- amorphous HfO2 with 6.7 OH per nm², inhibitor layer of (3-aminopropyl)triethoxysilane (bound by APTES + H* → SiC7H18NO2* + C2H6O), 1.19 nm² cell, 0.8 molecules per nm²: r²SCAN+rVV10 (remark: one patch of a glass that a learned potential made) mean d_N-Hf at the adsorbate-surface interface 2.43 angstrom, mean d_Si-O at the adsorbate-surface interface 1.63 angstrom, mean qB of the largest adsorbed fragment of each molecule 0.88 e, change in surface dipole moment per simulation cell from the uninhibited surface (positive when its positive end faces outward) 0.32 e Å
- amorphous WO3 with 4.1 OH per nm² (a model of tungsten's native oxide), carrying the product of O-H* + RuCpEt(CO)2 → O-Ru(C5H5)(CO)2* + C2H6, reaction Ru(C5H5)(CO)2* + H2 → RuH(CO)2* + CpH, cell footprint 1.46 nm²: r²SCAN+rVV10 (remark: not checked against measurements; one patch of a glass that a learned potential made; other bonds change too; the precursor's own reaction is doubtful) reaction energy with the products still adsorbed, referenced to the separated reactants 1.00 eV, desorption energy of the gaseous by-product 0.13 eV
- amorphous MoO₃, OH coverage 4.1 nm⁻² (native MoOx model), reaction O-H* + Ru(EtCp)2 → O-Ru(EtCp)* + EtCpH (Ru(EtCp)2 = bis(ethylcyclopentadienyl)ruthenium) at a full inhibitor layer of bis(dimethylamino)dimethylsilane (bound by SiMe2(NMe2)2 + H* → SiC4H12N* + C2H7N; 2.0 per nm²), less one molecule per cell,, cell footprint 1.46 nm²: HSE06-D3(BJ)//r²SCAN+rVV10 (remark: not checked against measurements; from a constrained structure, not a true saddle; one patch of a glass that a learned potential made) ETS relative to the separated reactants 1.50 eV, increase in TS energy caused by the inhibitor, relative to the uninhibited surface, each at its best site 1.65 eV
- amorphous SiO₂ surface bearing 4.1 OH groups per nm², reaction O-[C3H9Si]* + AlH3(NMe3) → O-AlH2(NMe3)* + [C3H9Si]H (AlH3(NMe3) = trihydrido(trimethylamine)aluminium) at a full inhibitor layer of (dimethylamino)trimethylsilane (bound by SiMe3(NMe2) + H* → SiC3H9* + C2H7N; 2.8 per nm²), cell footprint 1.45 nm²: rev-vdW-DF2//r²SCAN+rVV10 (remark: not checked against measurements; one patch of a glass that a learned potential made; the slab has a lower form) ETS relative to the separated reactants 0.71 eV, activation barrier from the adsorbed state 1.10 eV, reaction energy with the products still adsorbed, referenced to the separated reactants -0.34 eV, reaction energy to the fully separated products, referenced to the separated reactants -0.47 eV
- amorphous Si3N4 with 4.3 NH2 and 4.3 NH per nm², carrying the product of N-H* + MoCp2H2 → N-MoH2(C5H5)* + CpH, reaction MoH2(C5H5)* + H2 → MoH3(C5H5)* + H* (with that H on an atom that held the fragment), cell footprint 1.16 nm²: r²SCAN+rVV10 (remark: one patch of a glass that a learned potential made; the slab has a lower form) dTS(H–N) of the bond formed in the reaction 1.38 angstrom, dTS(Mo–H) of the bond formed in the reaction 1.90 angstrom, transition-state distance of the cleaved H-H bond 0.98 angstrom, lower bound on the imaginary frequency of the transition state 1037 cm⁻¹, zero-point correction to the activation energy measured from the separated reactants 0.12 eV
- hydroxylated monoclinic ZrO2(-111), with 4.5 bridging OH per nm², reaction [C4H9S]* + MoO2Cl2 → Cl* + [C4H9S]MoO2Cl* at a full inhibitor layer of butanethiol (bound by BuSH + OH* → C4H9S* + H2O; 3.0 per nm²), 1.33 nm² cell: rev-vdW-DF2//r²SCAN+rVV10 (remark: not checked against measurements; in the adsorbed product the ligand only bridges to the surface) reaction energy with the products still adsorbed, referenced to the separated reactants -2.00 eV
- Cu(111) (clean surface), reaction Al(iBu)3 → AlC8H18* + C4H8* + H* (in which further bonds part too; Al(iBu)3 = triisobutylaluminium), cell footprint 1.48 nm², gas pressure set to 10 Pa: transition-state theory on optB88-vdW//r²SCAN+rVV10 (remark: r2SCAN+rVV10 missed its lab check on sticking probabilities; a by-product's leaving isn't counted; a lower path may exist; assumes that the H is carried off; other bonds change too) lg(r_net / s⁻¹) per site, competing pathways excluded, T = 150 °C 2.5, lg(r_net / s⁻¹) per site, competing pathways excluded, T = 250 °C 4.0, lg(r_net / s⁻¹) per site, competing pathways excluded, T = 350 °C 3.9, lg(r_net / s⁻¹) per site, competing pathways excluded, T = 450 °C 3.3
- Mo(110) (clean surface), MoCl5 adsorbed on a full inhibitor layer of (dimethylamino)dimethyl(octyl)silane (bound by SiMe2(nOct)(NMe2) → SiC12H28N* + ½ H2; 2.6 per nm²), cell footprint 1.54 nm²: r²SCAN+rVV10 (remark: the adsorbed precursor is ionized, so this holds only at about one per cell) shortest Cl–H distance between the molecule and an inhibitor (Cl in the molecule, H in the inhibitor) 2.46 angstrom, Mo height of the precursor above the pristine layer's top heavy atom -1.2 angstrom, Bader charge of the adsorbate -0.86 e